DFT results

trititanium aluminide (100) (I4/mmm, tetragonal), 3.9 Å thick film; EAM (force field); specific surface energy 1.35 J m-2
strontium calcium gallium germanide (Sr2CaGa2Ge2) (Immm, orthorhombic), (010) surface plane, 11.6 Å thick film; optB88-vdW (remark: doubtful: it includes the strain energy of another functional's geometry); specific surface energy 0.96 J m-2
YbCu4Cd intermetallic (F-43m, cubic), neutral Cu-on-Cd antisite, 24-atom supercell, elemental reference states; PET-OMat-S (machine-learned potential); ΔEf 0.53 eV
Cu3AsS4 (Pmn21), Mo substituting for As, 1 in 4; LDA (remark: doubtful: it includes the strain energy of another functional's geometry); substitution energy -1.22 eV
titanium copper antimonide (Ti5CuSb2) (C2/c, monoclinic); HSE06; electronic DOS in a window of about ±0.4 eV centered on the Fermi energy 0.735 states/eV per atom
magnesium zirconate (R-3, rhombohedral), Li on the Mg site, 1 of 8 replaced; DD-RSH-CAM; calculated widest DOS gap near the Fermi level EF 5.947 eV; calculated gap between the highest occupied and lowest unoccupied levels 1.192 eV; net spin magnetic moment per cell 1 Bohr magnetons; largest atomic spin magnetic moment 0.269 Bohr magnetons
Ti6RhCu intermetallic (I4/mmm, tetragonal), (100) surface plane, 10.6 Å thick film; HSE06; workfunction 4.06 eV
Mo3NbSe6Te2 (P3m1, trigonal), neutral Mo-on-Se antisite (site 4 of 6), 36-atom supercell; MS-B86bl (remark: doubtful: the cells may differ in a second way, such as a distortion that only some of them made, so their differences needn't come from the stated change); electronic DOS in a window of about ±0.4 eV centered on the Fermi energy 0.201 states/eV per atom
BaCa2Au2 intermetallic (I4/mmm, tetragonal), Cu on the Au site, 1 of 10 replaced; r²SCAN; length of lattice vector a 4.837 angstrom; c lattice constant 13.28 angstrom; average of the 5 shortest interatomic distances from the doping site 3.027 angstrom; atomic volume change ΔΩ/Ω0 -0.360 %
Ba2Zn2O2SeTe (P3m1); PBEsol (remark: doubtful); ε(0) 12.3
AuAg8 intermetallic (I4/mmm, tetragonal), (110) surface plane, 18.2 Å thick film; HSE06; electronic DOS in a window of about ±0.2 eV centered on the Fermi energy 0.218 states/eV per atom
Ti3Hf2C2N3 (C2), Ge substituting for C (next to 2 Hf and 4 Ti), 1 in 10; HISS; electronic DOS in a window of about ±0.4 eV centered on the Fermi energy 0.271 states/eV per atom
In3Hg2Li3SeS7 (P1, triclinic); PBEsol; average volume per atom 23.5 Å3/atom
cobalt phosphoselenide (100) (P21/c, monoclinic), 16.6 Å thick film; HISS; calculated smallest direct gap 1.728 eV
CaPtGa2 intermetallic, thin (010)-oriented layer, roughly 10 Å in thickness, outermost Ca sites occupied by Ba; r²SCAN; workfunction 1.65 eV
Cs2MnF2Cl4 (I4/mmm); PET-OMat-S (machine-learned potential); lowest zone-center optical phonon frequency (negative if imaginary) -38.53 cm⁻¹